La1 Si1 Zn3 (space group No. 107)
functional: PBEsol
remark: without LO-TO splitting
maximum zone-center phonon frequency (no LO-TO splitting): 313 cm^-1

RuCu8 (space group I4/mmm), on the lattice of RuNi8
functional: MACE-MPA-0 (machine-learned potential)
frequency of the lowest Γ-point optical mode (negative values denote imaginary frequencies): 141.4 cm^-1